## SrSbBr (Fmmm)
PBE results
cell volume per atom: 35 Å3/atom